[DFT-LDA] YSc2Ni3 in P4/mmm, no. 123, (110)-oriented surface, 4.5-Å-thick slab: work function Φ = 3.23 eV